compound	space group	system	theory	remark	result
monoclinic hafnium(IV) oxide	-	N(O)-C(O) complex, lowest-energy configuration for each charge state	HSE06	not checked against measurements	change in charged-state formation energy at EF = VBM, q = +3, hydrostatic ΔV/V = -1.5% 72 meV; change in charged-state formation energy at EF = VBM, q = +3, hydrostatic ΔV/V = +1.5% -129 meV; strain-induced shift in formation energy under -2% in-plane biaxial strain on (001), q = +3, EF = E_VBM 26 meV; strain-induced shift in formation energy under +2% in-plane biaxial strain on (001), q = +3, EF = E_VBM -226 meV; ΔE^f (q = +3, EF = Ev, σ ∥ [100], ε = -1%) -40 meV; ΔE^f (q = +3, EF = Ev, σ ∥ [100], ε = +1%) 23 meV
bixbyite diindium trioxide	-	Mo(In) defect, lowest-energy configuration for each charge state	HSE06	the supercell may bias an open shell's anisotropy; not checked against measurements	change in charged-state formation energy at EF = VBM, q = +1, hydrostatic ΔV/V = -1.5% -67 meV; change in charged-state formation energy at EF = VBM, q = +1, hydrostatic ΔV/V = +1.5% 66 meV; formation energy relative to the unstrained crystal at -2% biaxial strain in the (001) plane, most stable orientation, defect charge +1, Fermi energy at the valence band edge -64 meV; formation energy relative to the unstrained crystal at +2% biaxial strain in the (001) plane, most stable orientation, defect charge +1, Fermi energy at the valence band edge 115 meV; change in defect formation energy at -1% strain under uniaxial stress along [110] for charge state +1, most favorable orientation, Fermi level at the VBM -20 meV; change in defect formation energy at +1% strain under uniaxial stress along [110] for charge state +1, most favorable orientation, Fermi level at the VBM 8 meV
cubic indium monophosphide	F-43m, #216	N(P) defect, lowest-energy configuration for each charge state	HSE06	-	ΔEf (q = 0) at a hydrostatic volume change ΔV/V0 = -1.5% -170 meV; ΔEf (q = 0) at a hydrostatic volume change ΔV/V0 = +1.5% 163 meV; ΔE_form (-2% biaxial strain, (001) plane, q = 0) -214 meV; ΔE_form (+2% biaxial strain, (001) plane, q = 0) 198 meV; ΔE^f (q = 0, σ ∥ [110], ε = -1%) -52 meV; ΔE^f (q = 0, σ ∥ [110], ε = +1%) 50 meV
L12 scandium trialuminide	-	Ti(Al) defect	PBEsol	a doubtful electronic state; not checked against measurements	hydrostatic strain-induced shift in formation energy at ΔV/V = -1.5% 46 meV; hydrostatic strain-induced shift in formation energy at ΔV/V = +1.5% -45 meV; ΔEf at -2% biaxial strain in the (001) plane, lowest-energy defect orientation 21 meV; ΔEf at +2% biaxial strain in the (001) plane, lowest-energy defect orientation -136 meV; ΔE_form (-1% strain, uniaxial stress ∥ [100], most stable orientation) 4 meV; ΔE_form (+1% strain, uniaxial stress ∥ [100], most stable orientation) -46 meV
alpha-quartz silicon(IV) oxide	-	F(i)-C(O) complex, lowest-energy configuration for each charge state	HSE06	not checked against measurements	change in charged-state formation energy at EF = VBM, q = -1, hydrostatic ΔV/V = -1.5% 60 meV; change in charged-state formation energy at EF = VBM, q = -1, hydrostatic ΔV/V = +1.5% -59 meV; strain-induced shift in formation energy under -2% in-plane biaxial strain on (001), q = -1, EF = E_VBM 198 meV; strain-induced shift in formation energy under +2% in-plane biaxial strain on (001), q = -1, EF = E_VBM -176 meV; change in defect formation energy at -1% strain under uniaxial stress along [100] for charge state -1, most favorable orientation, Fermi level at the VBM 24 meV; change in defect formation energy at +1% strain under uniaxial stress along [100] for charge state -1, most favorable orientation, Fermi level at the VBM -76 meV
fcc platinum	-	Li(Pt) defect	PBEsol	this method missed its lab check	hydrostatic strain-induced shift in formation energy at ΔV/V = -1.5% -107 meV; hydrostatic strain-induced shift in formation energy at ΔV/V = +1.5% 93 meV; formation energy shift under -2% in-plane biaxial strain on (111) -102 meV; formation energy shift under +2% in-plane biaxial strain on (111) 111 meV; formation energy relative to the unstrained crystal at -1% strain under [100] uniaxial stress -12 meV; formation energy relative to the unstrained crystal at +1% strain under [100] uniaxial stress 11 meV
diamond (carbon)	-	H(i)-N(C) complex, lowest-energy configuration for each charge state	HSE06	-	change in charged-state formation energy at EF = VBM, q = +1, hydrostatic ΔV/V = -1.5% 198 meV; change in charged-state formation energy at EF = VBM, q = +1, hydrostatic ΔV/V = +1.5% -194 meV; formation energy relative to the unstrained crystal at -2% biaxial strain in the (001) plane, most stable orientation, defect charge +1, Fermi energy at the valence band edge 599 meV; formation energy relative to the unstrained crystal at +2% biaxial strain in the (001) plane, most stable orientation, defect charge +1, Fermi energy at the valence band edge -213 meV; change in defect formation energy at -1% strain under uniaxial stress along [110] for charge state +1, most favorable orientation, Fermi level at the VBM 54 meV; change in defect formation energy at +1% strain under uniaxial stress along [110] for charge state +1, most favorable orientation, Fermi level at the VBM -164 meV
hcp titanium	-	Sb(Ti) defect	PBEsol	this method missed its lab check	hydrostatic strain-induced shift in formation energy at ΔV/V = -1.5% 33 meV; hydrostatic strain-induced shift in formation energy at ΔV/V = +1.5% -31 meV; formation energy shift under -2% in-plane biaxial strain on (001) 16 meV; formation energy shift under +2% in-plane biaxial strain on (001) 12 meV; formation energy relative to the unstrained crystal at -1% strain under [100] uniaxial stress -2 meV; formation energy relative to the unstrained crystal at +1% strain under [100] uniaxial stress -1 meV
fcc iridium	-	W(Ir) defect	PBEsol	this method missed its lab check	hydrostatic strain-induced shift in formation energy at ΔV/V = -1.5% 48 meV; hydrostatic strain-induced shift in formation energy at ΔV/V = +1.5% -47 meV; formation energy shift under -2% in-plane biaxial strain on (111) 103 meV; formation energy shift under +2% in-plane biaxial strain on (111) -89 meV; formation energy relative to the unstrained crystal at -1% strain under [100] uniaxial stress 13 meV; formation energy relative to the unstrained crystal at +1% strain under [100] uniaxial stress -14 meV
zinc-blende gallium monoarsenide	-	V(As) defect, lowest-energy configuration for each charge state	HSE06	-	change in charged-state formation energy at EF = VBM, q = +3, hydrostatic ΔV/V = -1.5% 173 meV; change in charged-state formation energy at EF = VBM, q = +3, hydrostatic ΔV/V = +1.5% -175 meV; formation energy relative to the unstrained crystal at +2% biaxial strain in the (001) plane, most stable orientation, defect charge +3, Fermi energy at the valence band edge 111 meV; change in defect formation energy at +1% strain under uniaxial stress along [110] for charge state +3, most favorable orientation, Fermi level at the VBM 32 meV
4H-carborundum	-	P(Si)-N(C) complex, lowest-energy configuration for each charge state	HSE06	the pair may not be bound; not checked against measurements	change in charged-state formation energy at EF = VBM, q = +2, hydrostatic ΔV/V = -1.5% -104 meV; change in charged-state formation energy at EF = VBM, q = +2, hydrostatic ΔV/V = +1.5% 103 meV; strain-induced shift in formation energy under -2% in-plane biaxial strain on (001), q = +2, EF = E_VBM -89 meV; strain-induced shift in formation energy under +2% in-plane biaxial strain on (001), q = +2, EF = E_VBM 404 meV; change in defect formation energy at -1% strain under uniaxial stress along [100] for charge state +2, most favorable orientation, Fermi level at the VBM 87 meV; change in defect formation energy at +1% strain under uniaxial stress along [100] for charge state +2, most favorable orientation, Fermi level at the VBM 117 meV
C54 titanium disilicide	Fddd, #70	P(Si) defect	PBEsol	not checked against measurements	hydrostatic strain-induced shift in formation energy at ΔV/V = -1.5% -27 meV; hydrostatic strain-induced shift in formation energy at ΔV/V = +1.5% 25 meV; formation energy shift under -2% in-plane biaxial strain on (001) -51 meV; formation energy shift under +2% in-plane biaxial strain on (001) 30 meV; formation energy relative to the unstrained crystal at -1% strain under [100] uniaxial stress -9 meV; formation energy relative to the unstrained crystal at +1% strain under [100] uniaxial stress 8 meV
beta-trisilicon tetranitride	P63/m, #176	O(i) defect, lowest-energy configuration for each charge state	HSE06	a doubtful state; not checked against measurements	change in charged-state formation energy at EF = VBM, q = -2, hydrostatic ΔV/V = -1.5% 84 meV; change in charged-state formation energy at EF = VBM, q = -2, hydrostatic ΔV/V = +1.5% -100 meV; strain-induced shift in formation energy under -2% in-plane biaxial strain on (001), q = -2, EF = E_VBM 181 meV; change in defect formation energy at -1% strain under uniaxial stress along [100] for charge state -2, most favorable orientation, Fermi level at the VBM -80 meV; change in defect formation energy at +1% strain under uniaxial stress along [100] for charge state -2, most favorable orientation, Fermi level at the VBM -149 meV
hexagonal lanthanum sesquioxide	-	H(i)-V(O) complex, lowest-energy configuration for each charge state	HSE06	the spin is unsure; the supercell may bias an open shell's anisotropy; not checked against measurements	change in charged-state formation energy at EF = VBM, q = -2, hydrostatic ΔV/V = -1.5% 61 meV; change in charged-state formation energy at EF = VBM, q = -2, hydrostatic ΔV/V = +1.5% -73 meV; strain-induced shift in formation energy under -2% in-plane biaxial strain on (001), q = -2, EF = E_VBM 105 meV; strain-induced shift in formation energy under +2% in-plane biaxial strain on (001), q = -2, EF = E_VBM -354 meV; ΔE^f (q = -2, EF = Ev, σ ∥ [100], ε = -1%) -55 meV; ΔE^f (q = -2, EF = Ev, σ ∥ [100], ε = +1%) -48 meV
cuprite red copper oxide	-	N(O) defect, lowest-energy configuration for each charge state	HSE06	the supercell may bias an open shell's anisotropy; not checked against measurements	ΔEf (q = 0) at a hydrostatic volume change ΔV/V0 = -1.5% -18 meV; ΔEf (q = 0) at a hydrostatic volume change ΔV/V0 = +1.5% 18 meV; formation energy shift for q = 0 under -2% in-plane biaxial strain on (001), energetically preferred orientation -41 meV; formation energy shift for q = 0 under +2% in-plane biaxial strain on (001), energetically preferred orientation -59 meV; formation energy at -1% strain under [110] uniaxial stress relative to the unstrained crystal, charge state 0, energetically most favourable orientation -13 meV; formation energy at +1% strain under [110] uniaxial stress relative to the unstrained crystal, charge state 0, energetically most favourable orientation -10 meV
α-aluminum(III) oxide	R-3c, #167	V(Al)-Si(Al) complex, lowest-energy configuration for each charge state	HSE06	the supercell may bias an open shell's anisotropy; not checked against measurements	ΔEf (q = 0) at a hydrostatic volume change ΔV/V0 = -1.5% -10 meV; ΔEf (q = 0) at a hydrostatic volume change ΔV/V0 = +1.5% -5 meV; ΔE_form (-2% biaxial strain, (001) plane, q = 0) -255 meV; ΔE_form (+2% biaxial strain, (001) plane, q = 0) 90 meV; formation energy at -1% strain under [100] uniaxial stress relative to the unstrained crystal, charge state 0, energetically most favourable orientation -52 meV; formation energy at +1% strain under [100] uniaxial stress relative to the unstrained crystal, charge state 0, energetically most favourable orientation 6 meV